First-principles data

| crystal | symmetry | case | functional | remark | substitution energy [eV] |
|---|---|---|---|---|---|
| NbAu | Cmme, no. 67 | W atom occupying a Nb lattice site, 1 in 16 | GAM | doubtful: it includes the strain energy of another functional's geometry | 0.79 |
| HfZr2Ti5N4 | Pmm2, no. 25 | Nb atom occupying a Ti lattice site (site 4 of 4), 1 in 15 | SCAN+rVV10 | doubtful: it includes the strain energy of another functional's geometry | 0.61 |
| Fe6Co3Pt4Ni3 | Cmmm, no. 65 | Ag atom occupying a Co lattice site (next to 8 Fe and 4 Pt), 1 in 6 | r2SCAN | - | 0.82 |
| TaMo3 | P4/nmm | W substituting for Ta, 1 in 8 | r2SCAN+SOC | - | 0.60 |